DFT results

HISS run on BaPdO3 (C2/m), (100) surface, 9.7 Å film finished: ionization potential = 5.66 eV
r2SCAN+rVV10 run on HgVO3 (P-1), 2D slab, 1 layer finished: ionization potential = 8.05 eV
r2SCAN run on CdI2-type CoBr2, 2D slab, 4 layers finished: ionization potential = 6.63 eV
PBEsol run on InAl2Sb3 (C2), (100) facet, 13.3 Å film finished: ionization potential = 4.75 eV
HISS+SOC run on α-Na2UO4, (100) facet, 14.2 Å film finished: ionization potential = 7.21 eV
HSE06 run on GdO2 (C2/m), (010) facet, 3.9 Å film finished: ionization potential = 5.64 eV
r2SCAN+D3(BJ)+SOC run on NaInSi2O6 clinopyroxene, (001) facet, 10.3 Å film finished: ionization potential = 5.94 eV
SCAN run on Ag2Au2AsF (Fdd2), (010) facet, 7.1 Å film finished: ionization potential = 5.84 eV
PBEsol run on AlBN2 (P-4m2), (100) facet, 4.2 Å film finished: ionization potential = 5.42 eV
HSE06 run on ordered Mg0.2Cd0.8Se0.4Te0.6 (R3m), (11-20) facet, 8.9 Å film finished: ionization potential = 6.05 eV
r2SCAN run on MgTl2Cl4 (C2/m), (110) facet, 10.8 Å film finished: ionization potential = 6.48 eV
LDA run on SiP2, P-site Ge (site 2 of 4) in a sheet, 1 in 32 finished: ionization potential = 5.37 eV
HSE06 run on Cs2MnBr6 (Fm-3m), (111) facet, 12.2 Å film finished: ionization potential = 6.79 eV
r2SCAN run on ordered CdS0.2Te0.8 (Imm2), (100) facet, 6.7 Å film finished: ionization potential = 5.62 eV
r2SCAN run on ScAgSe2 (P212121), (001) facet, 13.1 Å film finished: ionization potential = 6.08 eV
HISS run on ordered Cd0.4Zn0.6S0.4Se0.6 (Imm2), (100) facet, 8.0 Å film finished: ionization potential = 6.62 eV
HSE06 run on YAgS2 (P3m1), (11-20) facet, 8.0 Å film finished: ionization potential = 5.82 eV
HSE06 run on TlSe-type TlS, (100) facet, 3.8 Å film finished: ionization potential = 6.00 eV
PBEsol run on ordered In0.25Al0.75P0.5As0.5 (Cm), (010) facet, 4.0 Å film finished: ionization potential = 5.71 eV
LDA run on Ag2HgGeSe2Te2 (Fmm2), (110) facet, 12.3 Å film (remark: doubtful: the cells may differ in a second way, such as a distortion that only some of them made, so their differences needn't come from the stated change) finished: ionization potential = 5.63 eV
HISS+SOC run on ordered Mg0.5Hg0.25Zn0.25S (I-42m), (100) facet, 8.5 Å film finished: ionization potential = 6.66 eV
LDA run on Si (Ia-3), (110) surface, 4.7 Å film, hydrogen-capped finished: ionization potential = 5.14 eV
HSE06 run on BeCd2SeTe2 (I-4m2), (100) facet, 8.5 Å film finished: ionization potential = 5.62 eV
TASK run on Pb4Cd2Se5Te (P-3m1), (10-10) surface, 11.0 Å film finished: ionization potential = 5.26 eV
r2SCAN+SOC run on Sr2Sb2Te (I4/mmm), (101) facet, 4.2 Å film finished: ionization potential = 3.33 eV
WC run on Pb2CdSe2Te (P-3m1), (10-10) facet, 11.1 Å film finished: ionization potential = 4.88 eV
r2SCAN run on Rb2NaRuF6 (Fm-3m), (110) facet, 9.0 Å film finished: ionization potential = 4.36 eV
r2SCAN run on SrPb2F6 (Immm), (110) surface, 10.1 Å film finished: ionization potential = 6.77 eV
SCAN+rVV10 run on Rb2KTcO4 (I-4), (100) facet, 12.7 Å film finished: ionization potential = 2.94 eV
rev-vdW-DF2 run on PbSn2Se2Te (P3m1), (11-20) facet, 6.5 Å film finished: ionization potential = 4.73 eV
r2SCAN run on Y6NiBr10 (P-1), (010) facet, 8.1 Å film finished: ionization potential = 4.06 eV
vdW-DF2 run on scheelite YNbO4, (101) facet, 9.3 Å film finished: ionization potential = 5.92 eV